Calculated properties

| compound | space group | method | CBM effective mass [m_e] |
|---|---|---|---|
| Be1 Cd1 Hg2 S4 | Cm, #8 | r2SCAN+rVV10 | 0.14 |
| Be3Cd3Se2Te4 | P3m1 | PBEsol | 0.12 |
| Ba2 H2 Se1 | P-3m1, #164 | r2SCAN+D4 | 0.66 |
| ordered In<sub>0.8</sub>Ga<sub>0.2</sub>P<sub>0.8</sub>As<sub>0.2</sub> | I-4m2, #119 | LDA | 0.03 |